First-principles data

| compound | space group | functional | result |
|---|---|---|---|
| Ir1 La1 Na1 Sr2 | P4/mmm | HSE | elastic stiffness coefficient c33 92.74 GPa; elastic stiffness coefficient c44 14.36 GPa; polycrystalline Poisson's ratio ν (Hill average) 0.275; polycrystalline longitudinal sound velocity 3.409 km/s; aggregate shear-wave velocity VS 1.900 km/s; Debye temperature from elastic constants 183.3 K |
| Fe2 Ge1 Sn1 | P4/mmm | vdW-DF3-opt1 | elastic stiffness coefficient c33 302.0 GPa; elastic stiffness coefficient c44 34.27 GPa; polycrystalline Poisson's ratio ν (Hill average) 0.367; polycrystalline longitudinal sound velocity 5.113 km/s; aggregate shear-wave velocity VS 2.345 km/s; Debye temperature from elastic constants 333.8 K |
| Br6 Ru1 Zr1 | P31m | rVV10 | elastic stiffness coefficient c33 62.81 GPa; elastic stiffness coefficient c44 6.59 GPa; polycrystalline Poisson's ratio ν (Hill average) 0.272 |
| Hf2 O1 Zr2 | P4/mmm | GGA-PBEsol | elastic stiffness coefficient c33 216.7 GPa; elastic stiffness coefficient c44 87.91 GPa; polycrystalline Poisson's ratio ν (Hill average) 0.276; polycrystalline longitudinal sound velocity 4.848 km/s; aggregate shear-wave velocity VS 2.697 km/s; Debye temperature from elastic constants 341.7 K |
| Sr2AuO2Br | R-3m | GGA-PBEsol | elastic stiffness coefficient c33 84.09 GPa; elastic stiffness coefficient c44 14.00 GPa; polycrystalline Poisson's ratio ν (Hill average) 0.348; polycrystalline longitudinal sound velocity 3.584 km/s; aggregate shear-wave velocity VS 1.731 km/s; Debye temperature from elastic constants 204.9 K |
| Al2 Ga1 Sb3 | P3m1 | GGA-PBEsol | elastic stiffness coefficient c33 103.3 GPa; elastic stiffness coefficient c44 26.09 GPa; polycrystalline Poisson's ratio ν (Hill average) 0.266; hardness (Vickers, empirical estimate) 4.453 GPa; polycrystalline longitudinal sound velocity 4.458 km/s; aggregate shear-wave velocity VS 2.518 km/s |
| Al3 Ca2 Mg1 | R-3m | GGA-PBEsol | elastic stiffness coefficient c33 111.5 GPa; elastic stiffness coefficient c44 36.13 GPa; orientationally averaged unscreened plasma frequency 5.713 eV; ħω_p,ab 6.130 eV; unscreened plasma frequency along c 4.769 eV; product of resistivity and electron mean free path, averaged over directions 11.32 10⁻¹⁶ Ω m² |
| Ge2 Ru1 V5 | P-4m2 | GGA-PBEsol | elastic stiffness coefficient c33 441.8 GPa; elastic stiffness coefficient c44 109.9 GPa; polycrystalline Poisson's ratio ν (Hill average) 0.265; polycrystalline longitudinal sound velocity 6.924 km/s; aggregate shear-wave velocity VS 3.913 km/s; Debye temperature from elastic constants 551.8 K |
| Ir1 Li1 Se2 | P-3m1 | GGA-PBEsol | elastic stiffness coefficient c33 67.83 GPa; elastic stiffness coefficient c44 33.46 GPa; polycrystalline Poisson's ratio ν (Hill average) 0.248; polycrystalline longitudinal sound velocity 3.816 km/s; aggregate shear-wave velocity VS 2.209 km/s; Debye temperature from elastic constants 280.0 K |
| Mo3 Nb1 S2 Se6 | P3m1 | rVV10 | elastic stiffness coefficient c33 57.36 GPa; elastic stiffness coefficient c44 11.59 GPa; polycrystalline Poisson's ratio ν (Hill average) 0.263 |
| C2 Ti1 W1 | P-6 | GGA-PBEsol | elastic stiffness coefficient c33 529.1 GPa; elastic stiffness coefficient c44 107.3 GPa; polycrystalline Poisson's ratio ν (Hill average) 0.388; polycrystalline longitudinal sound velocity 6.147 km/s; aggregate shear-wave velocity VS 2.630 km/s; Debye temperature from elastic constants 397.9 K |
| Zr2PtS3Se3 | P3m1 | rVV10 | elastic stiffness coefficient c33 40.99 GPa; elastic stiffness coefficient c44 12.90 GPa; polycrystalline Poisson's ratio ν (Hill average) 0.244 |
| Cu1 Hf2 P3 | P-4m2 | HSE | elastic stiffness coefficient c33 223.1 GPa; elastic stiffness coefficient c44 15.14 GPa; polycrystalline Poisson's ratio ν (Hill average) 0.351; polycrystalline longitudinal sound velocity 4.756 km/s; aggregate shear-wave velocity VS 2.276 km/s; Debye temperature from elastic constants 299.6 K |
| Al1 Ca1 Lu2 O1 | P4/mmm | GGA-PBEsol | elastic stiffness coefficient c33 150.3 GPa; elastic stiffness coefficient c44 56.59 GPa; orientationally averaged unscreened plasma frequency 3.481 eV; ħω_p,ab 3.543 eV; unscreened plasma frequency along c 3.355 eV; product of resistivity and electron mean free path, averaged over directions 19.12 10⁻¹⁶ Ω m² |
| Cu1 Ga1 Sc2 | P4/mmm | GGA-PBEsol | elastic stiffness coefficient c33 125.9 GPa; elastic stiffness coefficient c44 69.18 GPa; orientationally averaged unscreened plasma frequency 4.302 eV; ħω_p,ab 4.298 eV; unscreened plasma frequency along c 4.311 eV; product of resistivity and electron mean free path, averaged over directions 11.02 10⁻¹⁶ Ω m² |
| lithium orthoniobate (Li3NbO4) | I-42m | GGA-PBEsol | elastic stiffness coefficient c33 84.03 GPa; elastic stiffness coefficient c44 46.72 GPa; polycrystalline Poisson's ratio ν (Hill average) 0.285; polycrystalline longitudinal sound velocity 5.664 km/s; aggregate shear-wave velocity VS 3.107 km/s; Debye temperature from elastic constants 459.4 K |
| Cd1 O6 Se1 Zr1 | P312 | LDA | elastic stiffness coefficient c33 140.4 GPa; elastic stiffness coefficient c44 30.84 GPa; polycrystalline Poisson's ratio ν (Hill average) 0.347; polycrystalline longitudinal sound velocity 5.738 km/s; aggregate shear-wave velocity VS 2.778 km/s; Debye temperature from elastic constants 405.1 K |
| Pd5Pt | P4/mmm | r²SCAN | elastic stiffness coefficient c33 224.5 GPa; elastic stiffness coefficient c44 64.70 GPa; polycrystalline Poisson's ratio ν (Hill average) 0.398; polycrystalline longitudinal sound velocity 4.365 km/s; aggregate shear-wave velocity VS 1.797 km/s; Debye temperature from elastic constants 245.7 K |
| Ba1 La1 O1 | P4/nmm | HSE | elastic stiffness coefficient c33 34.80 GPa; elastic stiffness coefficient c44 3.71 GPa; polycrystalline Poisson's ratio ν (Hill average) 0.293; polycrystalline longitudinal sound velocity 2.980 km/s; aggregate shear-wave velocity VS 1.614 km/s; Debye temperature from elastic constants 156.4 K |
| MoNi2Al | P4/mmm | GGA-PBEsol | elastic stiffness coefficient c33 265.4 GPa; elastic stiffness coefficient c44 157.6 GPa; orientationally averaged unscreened plasma frequency 5.727 eV; ħω_p,ab 6.197 eV; unscreened plasma frequency along c 4.645 eV; product of resistivity and electron mean free path, averaged over directions 6.874 10⁻¹⁶ Ω m² |
| Al4 Ca1 Ir1 Si2 | P4/mmm | HSE | elastic stiffness coefficient c33 189.0 GPa; elastic stiffness coefficient c44 63.70 GPa; polycrystalline Poisson's ratio ν (Hill average) 0.263; polycrystalline longitudinal sound velocity 6.245 km/s; aggregate shear-wave velocity VS 3.542 km/s; Debye temperature from elastic constants 448.0 K |
| V4MoC4 | I4/m | GGA-PBEsol | elastic stiffness coefficient c33 625.2 GPa; elastic stiffness coefficient c44 148.8 GPa; polycrystalline Poisson's ratio ν (Hill average) 0.226; polycrystalline longitudinal sound velocity 8.915 km/s; aggregate shear-wave velocity VS 5.306 km/s; Debye temperature from elastic constants 817.3 K |
| Mg3Sc2Os | P4/mmm | GGA-PBEsol | elastic stiffness coefficient c33 56.37 GPa; elastic stiffness coefficient c44 52.01 GPa; polycrystalline Poisson's ratio ν (Hill average) 0.248; polycrystalline longitudinal sound velocity 4.762 km/s; aggregate shear-wave velocity VS 2.756 km/s; Debye temperature from elastic constants 331.9 K |
| Fe1 Ga5 Hf1 | P4/mmm | GGA-PBEsol | elastic stiffness coefficient c33 207.8 GPa; elastic stiffness coefficient c44 65.82 GPa; polycrystalline Poisson's ratio ν (Hill average) 0.283; polycrystalline longitudinal sound velocity 4.813 km/s; aggregate shear-wave velocity VS 2.647 km/s; Debye temperature from elastic constants 352.1 K |